First-principles data

According to DFT-PBEsol, ordered Cs0.5Rb0.5GeCl3 (Pm, monoclinic) has a ΔH_mix relative to RbGeCl3 (P21/m) and CsGeCl3 (P21/m) of 1.876 meV atom⁻¹.